DFT results

Q: What does rev-vdW-DF2 with HSE06 band edges give for the Ag interstitial in alpha-MoTe2 (Δμ_i = 0 for all elements, relative to the elemental phases) (remark: a lower state may be missing; not checked against measurements)?
A: The defect formation energy with E_F halfway between the VBM and CBM is 1.39 eV and the energetically most favorable charge state, Fermi level halfway between VBM and CBM is 1 e.